First-principles data

Li$_5$Fe$_2$N$_4$ (#23) by r2SCAN+rVV10 → largest atomic moment 2.89 μB, magnetisation 0.00 T
Cs$_2$PdO$_2$ (#63) by PBE → formation energy -0.91 eV/atom